* Ta2CoNiSi2 (R3m): PBE average DOS within approximately ±0.2 eV of the Fermi level 0.506 states/eV per atom